Calculations on Nb4CoPtAl6 (P-3m1) with MS-PBEl (remark: doubtful: it includes the strain energy of another functional's geometry) yield an energy relative to the composition-weighted average of Nb2CoAl3 and Nb2PtAl3 in their P63/mmc forms of -1.912 meV atom⁻¹.